Calculated properties

With r2SCAN, we obtain for CaPrGe3 (Cmcm) a shear modulus of elasticity of 19 GPa and a Young's modulus of 52 GPa.
With RPBE, we obtain for the (101) face of CoHoSi (Pnma) an adsorption energy of atomic carbon at the GGA-RPBE level of 2.27 eV.
Calculations on ZnIrMo$_{3}$ (Cmmm) with r2SCAN yield a shear modulus of elasticity of 86 GPa and a Young's modulus of 230 GPa.
With r2SCAN, we obtain for La$_{5}$Ba$_{2}$As$_{4}$S$_{3}$ (I4/mmm) a shear modulus of elasticity of 37 GPa and a Young's modulus of 92 GPa.
Calculations on TaLi$_{2}$NaSi$_{4}$O$_{12}$ (C2) with r2SCAN yield a magnetic moment of 0.00 μB/atom.
With r2SCAN+rVV10, against HSE06's band edges, we obtain for interstitial H in Sr2AuAs (Fm-3m) a donor energy level below the bottom of the conduction band of 0.25 eV, an acceptor energy level E$_{A}$ measured from the top of the valence band of 0.57 eV, a depth of the deepest CTL from the closest band edge of 0.25 eV and a H⁺ interstitial formation energy at the valence band edge of 1.03 eV.
Calculations on GaMo$_{2}$N (P6$_{3}$/mmc) with PBEsol yield a shear modulus of elasticity of 42 GPa and a Young's modulus of 118 GPa.
With r2SCAN, we obtain for MgCr2N3 (P-3m1) a heat of formation of -0.86 eV atom⁻¹.
Calculations on ZnPt$_{2}$Hf (Fm-3m) with r2SCAN yield an atomic volume of 16.3 Å^3/atom.
Calculations on the (100) surface of Zn2Mn2GaRhO8 (P43212) with r2SCAN (remark: on (100), with the saddle 0.24 eV below the gas) yield a ΔE‡_diss from H$_{2}$(g) (r²SCAN) of 0 eV.
Calculations on BeNi$_{47}$Mn$_{15}$B (Imm2) with PBEsol yield a magnetic moment of 1.03 μB/atom.
Calculations on the (100) face of γ-AlNaO$_{2}$ with r2SCAN yield a γ$_{surf}$ of 1.35 J m⁻².
With r2SCAN, we obtain for Li2CdGeO4 (I-42m) a K$_{0}$ of 78 GPa.
Calculations on Mo$_{2}$Li$_{2}$Se$_{3}$ (P-1) with r2SCAN yield a density of 5.41 g/cc, an E$_{compound}$ − E$_{competing}$ phases of 51 meV per atom and a cohesive energy of 4.06 eV atom⁻¹.
Calculations on the (121) face of AgLiB$_{2}$S$_{4}$ (I-4) with r2SCAN yield a γ$_{surf}$ of 0.38 J m⁻².
With r2SCAN, we obtain for ZnH$_{2}$O (Pnma) a K$_{0}$ of 29 GPa.
Calculations on FeSi (C2/m) with r2SCAN yield a K$_{0}$ of 167 GPa. Experiment gives FeSi (bcc-type cubic) a bulk modulus of 225 GPa (300 K).
Calculations on NaNi2ScO6 (Cc) with r2SCAN+U+rVV10 yield a magnetic moment of 0.00 μB/atom.
Calculations on Au5Bi2Sb4 (P-3m1) with r2SCAN+D4 yield a magnetic moment of 0.00 μB/atom.
Calculations on ScMg$_{3}$N$_{3}$ (P6$_{3}$/mmc) with r2SCAN yield a heat of formation of -1.20 eV atom⁻¹.
Calculations on the (010) surface of TlCa2VRe2O12 (C2/c) with r2SCAN yield a γ$_{surf}$ of 0.10 J m⁻².
Calculations on the (010) face of Er$_{2}$TeSe$_{2}$ (Immm) with r2SCAN+rVV10 yield a γ$_{surf}$ of 0.53 J m⁻².
With G0W0 from r2SCAN, we obtain for scheelite-type BaWO4 (I41/a) a lowest direct QP gap from one-shot GW starting from r2SCAN of 7.42 eV and an energy difference between the lowest direct and fundamental quasiparticle gaps (G₀W₀, r²SCAN starting point) of 0.06 eV.
With r2SCAN+rVV10, we obtain for ordered Rb$_{0.5}$Na$_{0.5}$InTe$_{2}$ (P4/mcc) a magnetic moment of 0.00 μB/atom.